Compound & Space group & Method & Remark & Result \\
\hline
GaAlTe₃ & R3c & MS-PBEl & - & V/N 27 Å^3/atom \\
Al₃In₃P₄As₂ & P3m1 & DFT (PBEsol) & - & enthalpy of formation -0.3 eV atom⁻¹ \\
HfZrTiSeS₅ & Cm & DFT (r2SCAN) & - & orientationally averaged effective hole mass (harmonic average) 0.314 m_e \\
Rb₂SeBr₄ & I4/mmm & DFT (PBEsol) & doubtful & orientationally averaged effective hole mass (harmonic average) 4.591 m_e \\